Computed values

1. HfFeP (Pnma), (112) surface, no spin: GGA-PBEsol surface energy 2.39 J/m2